InAs (110) surface, otherwise clean, reaction AsH2* → AsH* + H* (decomposition of an adsorbed fragment; the group's H moves to a surface As atom that is three or more bonds from its site) at two bonded surface atoms (In-AsH2 and As-H), 1.57 nm² cell; r2SCAN+rVV10 (remark: the surface rearranged as it relaxed); Bader partial charge of the reacting indium atom at the transition state: 0.79 e; Bader partial charge of the reacting hydrogen atom at the transition state: -0.04 e
hydroxylated bixbyite In2O3(111), with 3.4 bridging OH per nm², reaction (O)2InMe* + H2O → (O)2In(OH)* + CH4 (co-reactant's ligand exchange; following O-H* + InMe3 → O-InMe2* + CH4 and then O-H* + O-InMe2* → (O)2InMe* + CH4; the grafted In is bonded to three O of the surface), 1.78 nm² cell; r2SCAN+rVV10; Bader partial charge of the reacting indium atom at the transition state: 1.83 e; Bader partial charge of the reacting carbon atom at the transition state: -0.46 e; Bader partial charge of the reacting oxygen atom at the transition state: -1.20 e; Bader partial charge of the reacting hydrogen atom at the transition state: 0.46 e